First-principles data

tetragonal ZnMnS<sub>2</sub> (zinc manganese sulfide) [P-4m2] by DFT (r2SCAN) -> calculated band gap 2.33 eV
trigonal Ni<sub>2</sub>UO<sub>6</sub> (nickel uranium oxide) [P312] by hybrid DFT (HSE06) -> calculated band gap 1.26 eV
MgCd2S3 [Cmc21] by HSE06 with spin-orbit coupling -> calculated band gap 2.96 eV
tetragonal LuCrO<sub>4</sub> (lutetium chromium oxide) [I4<sub>1</sub>/a] by DFT (PBEsol) -> calculated band gap 0.00 eV
trigonal Ba<sub>9</sub>Dy<sub>4</sub>Ga<sub>2</sub>O<sub>18</sub> (barium dysprosium gallium oxide) [P-3c1] by hybrid DFT (HSE06) (remark: 4f levels left out) -> calculated band gap 4.92 eV
monoclinic Ca<sub>4</sub>Al<sub>5</sub>B<sub>11</sub>O<sub>28</sub> [P2] by DD-r2SCANH -> calculated band gap 8.78 eV
triclinic Li<sub>3</sub>Co<sub>2</sub>(PO<sub>4</sub>)(P<sub>2</sub>O<sub>7</sub>) [P1] by r2SCAN+U -> calculated band gap 2.99 eV
monoclinic KAuTe<sub>4</sub> (potassium gold telluride) [P2/c] by hybrid DFT (HSE06) -> calculated band gap 0.82 eV